DFT results

Within transition-state theory on rev-vdW-DF2//r2SCAN+rVV10, the reaction O-[C4H12NSi]* + Hf(NMe2)4 → O-Hf(NMe2)3* + [C4H12NSi]NMe2 (Hf(NMe2)4 = tetrakis(dimethylamido)hafnium) at a full inhibitor layer of bis(dimethylamino)dimethylsilane (bound by SiMe2(NMe2)2 + H* → SiC4H12N* + C2H7N; 1.9 per nm²) on non-crystalline RuO2 skin on Ru(0001) carrying 3.8 OH groups per nm² (native oxide of ruthenium, modelled) (1.57 nm² surface unit cell, gas-phase pressure of 10 Pa) (remark: not checked against measurements; from a constrained structure, not a true saddle; its electronic state is in doubt; one patch of a glass that a learned potential made; with estimated vibrations) is found to have a log10 of the net rate per site in s⁻¹ at 150 °C, ignoring competing reactions of -13.7, a log10 of the net rate per site in s⁻¹ at 250 °C, ignoring competing reactions of -12.1 and a log10 of the net rate per site in s⁻¹ at 350 °C, ignoring competing reactions of -11.0.
The reaction [C4H9S]* + HfCl4 → Cl* + [C4H9S]HfCl3 at a full inhibitor layer of butanethiol (bound by BuSH + NH2* → C4H9S* + NH3; 3.4 per nm²) on Si(100)-(2×1), with one NH2 and one H on each dimer, and every NH2 on the same side of the row (1.18 nm² cell, gas at 10 Pa) was studied in transition-state theory on optB88-vdW//r2SCAN+rVV10 (remark: not checked against measurements; an unconfirmed saddle; with estimated vibrations), where its activation energy for reaction out of the adsorbed state from the Arrhenius equation at 250 °C equals 1.34 eV, its log10[k(250 °C)/s⁻¹] for the adsorbed precursor state reacting equals 0.2, its common logarithm of the rate coefficient for the reverse process (per second) at 250 °C equals 7.5 and its log10 of the reaction probability at 250 °C equals -7.6.